Computed values

Compound; Theory; Remark; Reaction energy for separately adsorbed reactants and products [eV]
Zn(C2H5)2F* dissociation into Zn(C2H5)F* and C2H5* on Ru(0001); r²SCAN+rVV10//rev-vdW-DF2; this method puts whole depositions too far uphill; -0.31
surface reaction MoCl5(ads) + Si(CH3)3(ads) → MoCl4(ads) + SiCl(CH3)3(ads) on Mo(110); RPBE//rev-vdW-DF2; this method puts whole depositions too far uphill; -0.31